Simulation summary

CHCHCH(O)CHCCC on Ru(10-11); RPBE//rev-vdW-DF2 (remark: the same calculation in rev-vdW-DF2 missed its lab check); formation energy taking CH4(g), H2O(g) and H2(g) as reference states 10.00 eV